Computed values

With DFT-r2SCAN, we obtain for Ca₃Pd₄Zn₄ (Immm) a Pd–Zn nearest-neighbor distance of 2.46 Å and a Ca–Pd nearest-neighbor distance of 3.13 Å.
Calculations on Ba3MgIr2O9 (P-3m1) with DFT-r2SCAN yield a formation enthalpy of -2.14 eV atom⁻¹.
Calculations on HfFe₄Cu (F4̄3m) with DFT-r2SCAN yield a shear modulus of 79.6 GPa, an E of 203 GPa, a Poisson's coefficient ν of 0.28, a volumetric mass density of 9.61 g/cm3, an incompressibility K of 153 GPa and a universal anisotropy index A^U of 0.33.
With DFT-HSE06, we obtain for BiSAt (P2₁/m) a calculated electronic band gap of 1.88 eV.
With DFT-r2SCAN, we obtain for In₄GaSn₅ (Cmmm) a Ga–Sn nearest-neighbor distance of 3.05 Å and an In–Sn nearest-neighbor distance of 3.29 Å.
With DFT-r2SCAN, we obtain for Ra2YO3Cl (P4/nmm) an energy separation between the two highest valence bands of 0.00 eV.
With DFT-r2SCAN, we obtain for Ba₂Mg₄SnGe₃ (P4̄m2) a Mg–Ge nearest-neighbor distance of 2.65 Å, a Mg–Sn nearest-neighbor distance of 2.87 Å and a Ba–Mg nearest-neighbor distance of 3.58 Å.
Calculations on K₂Li₂SeS (P4mm) with DFT-r2SCAN yield a formation enthalpy of -1.41 eV atom⁻¹.
With DFT-r2SCAN, we obtain for CdSe (Fm-3m) a volume-specific absorption cross-section σ_abs/V of a small sphere in H₂O (400–700 nm) of 3.2 μm²/μm³ and a volume-specific absorption cross-section σ_abs/V of a small sphere in H₂O (700–1350 nm) of 0.14 μm²/μm³.
With DFT-r2SCAN, we obtain for CuAlSe₂ (R3m) an imaginary part of the interband dielectric function at 3 eV of 3.7 and an imaginary part of the interband dielectric function at 5 eV of 7.1.
Calculations on Sc6C3P (P21/m) with DFT-r2SCAN yield a Sc 3d PDOS at EF (states/eV/Sc atom) of 0.58, a C 2p PDOS at EF (states/eV/C atom) of 0.053 and a P 3p PDOS at EF (states/eV/P atom) of 0.043.
With DFT-r2SCAN, we obtain for Ni5PdS8 (F-43m) an unscreened Drude plasma energy of 2.87 eV, a lowest plasmon frequency of 4.65 eV, a width of the transparent region above the plasmon frequency of 0.00 eV, a −ε1/ε2 at 633 nm of 0.44, an opaque-surface solar absorptance α_sol of 43 % and a visible light transmission (VLT) through a 10 nm film of 33 %.
With DFT-r2SCAN, we obtain for Ag₅MgSbO₆ (P3̄1c) a bulk modulus K of 126 GPa.
Calculations on RbGaSn (P6₃/mmc) with DFT-HSE06 yield a calculated minimum direct energy gap of 0.42 eV, a calculated band gap with SOC of 0.25 eV and a calculated spin-orbit-corrected direct band-gap energy of 0.25 eV.
Calculations on AuPaI₆ (P1̄) with r²SCAN+rVV10 yield a centroid of the occupied I 5p PDOS (E_VBM = 0) of -1.84 eV.
With r²SCAN+rVV10, we obtain for Na₂SnSiS₄ (Pmn2₁) an energy separation between the two highest valence bands of 0.00 eV.